compound & symmetry & method & remark & bulk modulus [GPa] \\
\hline
MnFe2Cd & P4/mmm & LDA & doubtful & 159 \\
Co3 Ir3 Mo2 & P-6m2, hexagonal & PET-OMat-S (machine-learned potential) & - & 272 \\
Al1 Cr2 Lu1 O6 & R3, rhombohedral & HSEsol & - & 228 \\
Al2 Cu3 Ni2 Ti3 & Pm, monoclinic & EAM (force field) & - & 88 \\
La3Cd2Sn2 & Immm & MACE-MPA-0 (machine-learned potential) & - & 46 \\
Li1 Nb1 O6 Sc2 & P2_1/c, monoclinic & PBEsol & - & 111 \\
Bi1 O7 Y3 & Cmcm, orthorhombic & SevenNet-0 (machine-learned potential) & - & 142 \\
LaSnSbO6 & P-31c & MACE-MPA-0 (machine-learned potential) & - & 124 \\
In5GaP3Sb3 & P3m1 & MACE-MPA-0 (machine-learned potential) & - & 49 \\
ScFeSb & P63mc & SevenNet-0 (machine-learned potential) & doubtful: it relaxed to a cell whose proportions differ from the given one's by over 8% & 85 \\
Cd1 Cu4 Sn1 & C2/m, monoclinic & PET-MAD-S 1.6 (machine-learned potential) & - & 106 \\
Ga1 In1 S2 & P3m1, trigonal & rev-vdW-DF2 & - & 31 \\